Computed values

silicon disulfide, film, in (110) orientation,, thickness ≈ 10 Å, Te substituted for the outermost S
functional: LDA
ionization potential (IP): 5.6 eV

chalcopyrite lithium indium telluride, (110) slab, 9.2-Å-thick slab
functional: HSE06@PBE
ionization potential (IP): 6.1 eV

S1 Se3 Sn1 Zr1 [No. 8], two-dimensional structure, 1 monolayer
functional: r2SCAN
ionization potential (IP): 6.3 eV

alpha-tin monosulfide, two-dimensional structure, 1 monolayer
functional: r2SCAN+rVV10
ionization potential (IP): 4.9 eV
lab value: SnS (Pnma): ionisation energy 4.71 eV (single crystal, 300 K, XPS)

Al2TeSe [R3m], sheet, 2 layers
functional: LDA
remark: doubtful
ionization potential (IP): 5.3 eV

ordered In0.5Ga0.5N, film, in (010) orientation,, ~12 Å thick, indexed on the ordered crystal's axes
functional: WC
ionization potential (IP): 5.2 eV

chromium silicon telluride [No. 148], two-dimensional structure, thickness of 2 layers
functional: LDA
ionization potential (IP): 5.3 eV

Cu1 In1 S1 Se1 [No. 9], (010) slab, 8.0-Å-thick slab
functional: r2SCAN
ionization potential (IP): 5.2 eV

ordered Sn0.5Si0.5O2 [No. 113], (100) slab, 4.5-Å-thick slab
functional: PBEsol
ionization potential (IP): 8.0 eV

cadmium hafnate [No. 12], (001) slab, 14.1-Å-thick slab
functional: r2SCAN
ionization potential (IP): 6.4 eV

MgSn3O4 [I4mm], sheet, 1 layer
functional: LDA
remark: doubtful
ionization potential (IP): 5.5 eV

Ta2O5 [Cmmm], (010) surface, 19.5 Å film
functional: vdW-DF-cx
ionization potential (IP): 5.5 eV

6H-ZnS [P63mc], (10-10) surface, 10.9 Å film
functional: HSE06@PBE
ionization potential (IP): 5.9 eV
lab value: ZnS (phase not stated): ionisation energy 7.5 eV

GaAlSb2 [P3m1], (11-20) surface, 8.8 Å film
functional: BLYP+D3
ionization potential (IP): 4.5 eV

Se2 Sn1 Zn1 [No. 160], two-dimensional structure, thickness of 3 layers
functional: r2SCAN+D3(BJ)
remark: doubtful
ionization potential (IP): 6.4 eV

In2AlN3 [Cmc21], (100) surface, 15.4 Å film
functional: PBE
ionization potential (IP): 5.2 eV

6R-lead iodide, two-dimensional structure, 1 monolayer
functional: rev-vdW-DF2
ionization potential (IP): 6.5 eV

ordered Ga0.75In0.25N [No. 8], (010) slab, 8.3-Å-thick slab
functional: PBE
ionization potential (IP): 5.6 eV

C1 O4 Sn1 [No. 82], (100) slab, 9.7-Å-thick slab
functional: r2SCAN
ionization potential (IP): 8.8 eV

Hf2 S6 Sn1 [No. 12], two-dimensional structure, 1 monolayer
functional: rSCAN
ionization potential (IP): 7.0 eV

ordered AlP0.2As0.6Sb0.2 [No. 8], (010) slab, 8.1-Å-thick slab
functional: r2SCAN+D3(BJ)
ionization potential (IP): 5.6 eV

ordered Ge0.5Si0.5O2 [No. 109], (110) slab, 4.3-Å-thick slab
functional: PBEsol
ionization potential (IP): 8.7 eV

Cl6 Cs1 Pt1 Rb1 [No. 216], (110) slab, 3.7-Å-thick slab
functional: HSE06@PBE
ionization potential (IP): 7.8 eV

WZ indium phosphide, (10-10) slab, 10.9-Å-thick slab
functional: PBEsol
ionization potential (IP): 5.2 eV
lab value: InP (phase not stated): ionisation energy 5.69 eV (photothreshold)

ordered Hf0.5Ti0.5O2 [No. 18], (010) slab, 10.1-Å-thick slab
functional: rVV10
ionization potential (IP): 6.9 eV

WSTe [R3m], sheet, 2 layers
functional: PBE+D3(BJ)
remark: doubtful
ionization potential (IP): 3.2 eV

CsCrCl3 [C2/m], (010) surface, 7.1 Å film
functional: PBEsol
remark: not the ground state
ionization potential (IP): 3.7 eV

beta-silicon nitride, (0001) slab, 4.4-Å-thick slab
functional: RPBE
ionization potential (IP): 5.6 eV

β-NaFeO2-type lithium indium diselenide, (010) slab, 12.6-Å-thick slab
functional: HSE06@PBE
ionization potential (IP): 6.6 eV

KF, (001) film, about 14 Å thick, with Ag for the outermost K
functional: PBE
ionization potential (IP): 6.1 eV

2H-aluminum nitride, (11-20) slab, 9.3-Å-thick slab
functional: PBEsol
ionization potential (IP): 5.9 eV
lab value: AlN (P63mc): ionisation energy 9.5 eV (air-exposed epitaxial film, unchanged after sputter and anneal, synchrotron ARUPS)

Ga5 In1 Te6 [No. 8], two-dimensional structure, 1 monolayer
functional: LDA
ionization potential (IP): 5.5 eV